Simulation summary

formula & system & method & remark & equilibrium trap charge state with E_F at E_v of a-La₂O₃ [e] & equilibrium defect charge in the n-type limit, E_F = E_C of amorphous La₂O₃ [e] \\
\hline
near-interface oxygen vacancy in a-La₂O₃/a-SiO₂ & layer: amorphous La₂O₃, distance from interface 2: 4.0 Å, bonded atoms: 4 La & HISS & one site in one model; shallow levels aren't counted; the defect moves or rebonds away from this site; a lower structure may be missing & 2 & -2 \\